Calculated properties

crystal	symmetry	theory	result
trigonal TiTa3Mn8	P3m1	DFT-r2SCAN	modulus of rigidity 112 GPa; E 249 GPa; lateral contraction ratio ν 0.11; density 10 g/cm³; bulk modulus 106 GPa; universal anisotropic index 0.04
rhombohedral Pd3ZnSb8	R-3	DFT-r2SCAN	DOS at EF with SOC 0.49 per eV per atom
SrC18	P-62m	r2SCAN+rVV10	wavelength of the dip in R(λ) 460 nm; reflectance at the dip 14 %
tetragonal BeGa2S4	I-4	DFT-r2SCAN	ΔE(VB1–VB2) 0.00 eV